DFT results

DFT (LDA) predicts that the (001) surface of Fe2NiSe4 [C2/m, No. 12] (5.2 Å film) has a density of states within about 0.2 eV of the Fermi level of 0.725 states/eV per atom, a spin polarisation near the Fermi level of -0.64 % and a largest spin moment on one atom of 0.414 μB.